First-principles data

| formula | case | method | remark | ionization energy of occupied level 1, counted from the highest, degenerate levels grouped [eV] | ionization energy of occupied level 2, counted from the highest, degenerate levels grouped [eV] | ionization energy of occupied level 3, counted from the highest, degenerate levels grouped [eV] | ionization energy of occupied level 4, counted from the highest, degenerate levels grouped [eV] | ionization energy of occupied level 5, counted from the highest, degenerate levels grouped [eV] | ionization energy of occupied level 6, counted from the highest, degenerate levels grouped [eV] |
|---|---|---|---|---|---|---|---|---|---|
| gaseous CBr2I | name: dibromoiodomethyl radical | G0W0@ωB97X-D3(BJ)//ωB97X-D3(BJ) | not checked against measurements | 8.1 | 10.0 | 10.2 | 10.6 | 11.0 | 11.2 |
| gaseous MnO2F | name: fluorodioxomanganese | G0W0@ωB97X-D3(BJ)//ωB97X-D3(BJ) | not checked against measurements; a ground state's spin is unsure | 11.8 | 12.5 | 12.8 | 13.1 | 13.9 | 14.2 |